{"compound": "thermal ALD of Ru on Ru(0001) from Ru(PhEt)(chd), then O3, then H2", "system": "doses: 10 Pa for 2 s then 100 Pa for 10 s then 100 Pa for 10 s, with 5 s purges, PhEt: ethylbenzene, chd: 1,3-cyclohexadiene", "method": "a mean-field microkinetic model on r2SCAN+rVV10//rev-vdW-DF2 (worse than guessing on published processes)", "remark": "this model missed its lab check; the model has no sink for the precursor's carbon, so any that stays limits growth; no growth of Ru, with solid RuO2 favoured; that may be false, as this functional puts deposition too far uphill", "net growth per cycle of ruthenium at a deposition temperature of 100 °C [atoms/nm²]": 0.00}